Calculations on hexagonal PtSrGe [P-6m2] with r²SCAN yield a daylight through a 10 nm film of 44 %.

With r²SCAN, we obtain for KBO2 [R-3c] (at 300 K) a lattice thermal conductivity of 1.2 W/(m K), a lattice thermal conductivity in 100 nm grains of 1.1 W/(m K), a lattice thermal diffusivity of 0.63 mm²/s and a heat capacity weighted anharmonic linewidth percent of frequency of 3.0.

With r2SCAN+rVV10 with HSE06 band edges, we obtain for the RbYS2 (0001)/BaMg2Bi2 (0001) heterojunction (remark: this method missed its lab check) a valence offset (film less substrate) of 0.05 eV.

With r2SCAN+rVV10, we obtain for Pr6RhBr10 [P-1] a formation energy of -1.84 eV per atom.

With r²SCAN, we obtain for the 193Ir Mössbauer resonance in hexagonal IrFe3Hf2 [P6_3/mmc] a quadrupole splitting (Ir) of -0.41 mm/s, a field gradient Vzz (Ir) of -2.69 ×10²¹ V/m² and a field gradient's asymmetry (Ir) of 0.00.

With HSE06 + SOC, we obtain for holes in SnAs4Te7 [P-3m1] a Seebeck coefficient at 300 K (doping 1e+21 per cm³) of 0 μV/K.

With r²SCAN, we obtain for tetragonal Pd3IrSc2Si4 [P-4m2] a field gradient Vzz (Ir) of -6.53 ×10²¹ V/m² and a field gradient's asymmetry (Ir) of 0.00.

Calculations on NiErO3 perovskite [P2_1/c] with r²SCAN yield a Curie temperature without 4f moments of 204 K, a Curie Weiss temperature without 4f moments of -14 K, a spin wave stiffness of 233 meV Å² and an exchange stiffness of 1.8 pJ/m.

Calculations on YbGa2Se4 [Cccm] with r2SCAN+rVV10 yield an electrons per atom (filled shells, Yb 4f) of 13.9.

Calculations on tetragonal IrFeZr4 [I422] with r²SCAN yield a mean spins by Hirshfeld partitioning (Fe) of 1.55 μB.

With r²SCAN, we obtain for cubic VMn2Ge [Fm-3m] a spin wave stiffness of 854 meV Å² and an exchange stiffness of 30 pJ/m.

With r2SCAN + SOC, we obtain for rhombohedral GdNaPo2 [R-3m] a magnetic anisotropy constant of 0.56 MJ/m³ and a magnetic anisotropy energy of 0.48 meV per magnetic atom.

With r2SCAN + SOC, we obtain for AgBiSeS [P63mc] (remark: The undoped crystal's own electrons and holes change the coefficient by 10 μV/K or more up to 10¹⁹ per cm³ at 600 K and up to 10²⁰ at 900 K, and the second set's often at heavier doping and lower temperature too. Those values, of which some even have their sign reversed, hang on the gap, and on giving electrons and holes the same relaxation time. r2SCAN usually makes a gap too narrow. HSE06 gives these bands a gap of 0.85 eV) a undoped carriers of each sign (300 K) of 3.5e+14 per cm³.

With r2SCAN + SOC, we obtain for tetragonal Pd6VY [P4/mmm] a magnetic anisotropy constant of -0.15 MJ/m³.

With r2SCAN + SOC, we obtain for KBeVTe3 [P21/m] an orbital moments (spins along [1 0 0.69], V) of -0.003 μB.

Calculations on triclinic AlAgSi3O8 [P-1] (at 300 K) with r²SCAN yield a heat capacity weighted anharmonic linewidth percent of frequency of 4.0.

Calculations on AgSc(SeO4)2 [C2/m] (at 300 K) with r²SCAN yield a lattice thermal conductivity (a) of 1.3 W/(m K), a lattice thermal conductivity (b) of 1.9 W/(m K) and a lattice thermal conductivity (c) of 0.88 W/(m K).

Calculations on holes in SrLa4ON4 [I4/m] with HSE06 + SOC yield a highest power factor over relaxation time (300 K) of 24 ×10¹⁰ W/(m K² s), a highest power factor over relaxation time (600 K) of 48 ×10¹⁰ W/(m K² s) and a highest power factor over relaxation time (900 K) of 78 ×10¹⁰ W/(m K² s).

With r2SCAN + SOC, we obtain for orthorhombic Ga3FeMg2 [Cmcm] an orbital moments (spins along a, Fe) of 0.065 μB and an orbital moments (spins along c, Fe) of 0.064 μB.

With r2SCAN + SOC, we obtain for monoclinic FeSc2 [C2/m] an orbital moments (spins along [0.62 0 1], Fe) of 0.045 μB and an orbital moments (spins along b, Fe) of 0.045 μB.

With DD-RSH-CAM, we obtain for a selenium vacancy defect in clausthalite (PbSe) (remark: further charges may be stable) a transition level above valence band (+2/0) of 0.33 eV and a transition level below conduction band (+2/0) of 0.19 eV.

With r²SCAN, we obtain for the 193Ir Mössbauer resonance in monoclinic Pt2IrRh4Fe [P2/m] a quadrupole splitting (Ir) of 1.16 mm/s, a field gradient Vzz (Ir) of 7.50 ×10²¹ V/m² and a field gradient's asymmetry (Ir) of 0.11.

Calculations on the 193Ir Mössbauer resonance in orthorhombic Sn2IrBa [Cmcm] with r²SCAN yield a quadrupole splitting (Ir) of -1.78 mm/s, a field gradient Vzz (Ir) of -10.1 ×10²¹ V/m² and a field gradient's asymmetry (Ir) of 0.96.

Calculations on tungsten on the antimony site in monoclinic BiSb3O9 [P2_1/m] (site 2a at 0 0 0, in equilibrium with the phases into which the crystal would decompose) with r2SCAN with HSE06 band edges (remark: further charges may be stable) yield a formation energy with Fermi level at valence band top (charge +1) of -2.04 eV, a formation energy with Fermi level at valence band top (charge 0) of 1.08 eV and a formation energy with Fermi level at valence band top (charge -1) of 4.81 eV.